Calculations on GeSi2O6 in C2 (+1% biaxial strain in the (001) plane) with PBEsol yield a d_max from O to its first coordination shell of 1.743 Å and a strain perpendicular to the (001) plane of -0.330 %.
With PBE, we obtain for tetragonal FeCo2Ni in P4/mmm, No. 123 (on the lattice of FePt2Ni) (remark: doubtful) a near-Fermi-level density of states (DOS, window half-width ≈ 0.2 eV) of 1.200 states/eV per atom.
With PBEsol, we obtain for orthorhombic Li2CoCl4 in Cmmm, No. 65 (remark: doubtful: the gap is so narrow that the bands may be crossed or inverted) a theoretical VBM–CBM gap of 0.06 eV.
Calculations on TiWO5 in Amm2 with revPBE yield a theoretical VBM–CBM gap of 0.00 eV.
Calculations on tetragonal TaO2H in P42/mmc, No. 131 (at 4.5 GPa) with WC yield a theoretical VBM–CBM gap of 1.44 eV.
With PET-MAD-S 1.6 (machine-learned potential), we obtain for tetragonal ordered Cs0.6Rb0.4Cl in P4/mmm, No. 123 a shear modulus (VRH average) of 10.28 GPa, a VRH-averaged elastic modulus E of 25.93 GPa, a C11 of 40.04 GPa, a C12 of 7.95 GPa, a C13 of 6.62 GPa and a C33 of 40.18 GPa.
With CHGNet 0.3.0 (machine-learned potential), we obtain for InGaPSb in Pmm2 (+1% biaxial strain in the (001) plane) (remark: doubtful: it relaxed to a cell whose proportions differ from the given one's by over 8%) a minimum optical phonon frequency ω_min at the Γ point (imaginary modes negative) of 44.66 1/cm.
With r2SCAN, we obtain for trigonal CrNbHfN3 in P3m1, No. 156 (remark: not the ground state) a near-Fermi-level density of states (DOS, window half-width ≈ 0.4 eV) of 0.320 states/eV per atom and a largest atomic spin magnetic moment of 2.545 Bohr magnetons.